DFT results

compound  space group  functional  remark  maximum zone-center phonon frequency (no LO-TO splitting) [cm⁻¹]
CaAs2  P21/m  SevenNet-0 (machine-learned potential)  doubtful: it relaxed to a cell whose proportions differ from the given one's by over 8%; without LO-TO splitting  232